## Al₃P₂As in No. 156, +1.5% (101̄0) biaxial strain
GW (G0W0@LDA) results
computed minimum direct band gap: 2.707 eV